We ran PBE+D3(BJ) on the (11-20) facet of GaAlN2 [No. 156] (6.3 Å thick film) and found that its ionisation energy is 5.82 eV. We ran RPBE on the (11-20) facet of PbAs2O6 [No. 162] (5.0 Å thick film) and found that its ionisation energy is 6.68 eV. When the (010) facet of Cu2ClBr [No. 26] (19.9 Å thick film) is calculated with DFT-PBE, the ionisation energy is 5.00 eV. When the (10-10) facet of hexagonal cadmium telluride (15.9 Å thick film) is calculated with DFT-r2SCAN, the ionisation energy is 5.54 eV. As measured, CdTe (phase not stated) has an ionisation energy of 5.78 eV (p-type, quoted as hole affinity). When a sheet of ZnGa2P2I2 is calculated with DFT-PBE (remark: doubtful), the ionisation energy is 5.51 eV. When the (001) facet of alpha-cristobalite silica [No. 92] (7.1 Å thick film) is calculated with DFT-HSE06, the ionisation energy is 9.34 eV. When SiO2 (amorphous) is measured, the ionisation energy is 9.4 eV. When the (100) facet of alpha-cesium bifluoride (6.1 Å thick film) is calculated with DFT (LDA), the ionisation energy is 7.70 eV. We ran DFT-PBE on the (001) surface of rock-salt PbSe [Fm-3m] (12.2 Å film) and found that its ionisation energy is 4.26 eV.